a-Si₃N₄ with 4.3 NH₂/nm² and 4.3 NH/nm², reaction NH2* + CF3C2H4SH → C3H4F3S* + NH3, 1.16 nm² cell by optB88-vdW//r2SCAN+rVV10 (remark: r2SCAN+rVV10 missed its lab check on barriers; its edge-sharing tetrahedra may be unusually reactive; one patch of a glass that a learned potential made; the slab has a lower form) => activation energy Ea referenced to the adsorbed state 0.91 eV, apparent barrier (transition state vs. separated reactants) 0.03 eV
Si₀.₅Ge₀.₅(100)-(2×1) slab with every dimer atom bonded to a single H, etch step (*Ge)2(*SiH)GeH + HF(g) → (*Ge)2(*SiH)GeF + H2(g) (HF replacing H), 1.22 nm² cell by RPBE//r2SCAN+rVV10 (remark: r2SCAN+rVV10 missed its lab check on barriers; a lower path may exist; one random arrangement of the alloy) => activation energy Ea, referenced to the adsorbed state 1.41 eV, energy of the transition state relative to the isolated reactants 1.45 eV, reverse barrier from the adsorbed products 1.72 eV, effective activation energy Ea,eff (largest uphill climb from any state to a later one, desorption included) 1.45 eV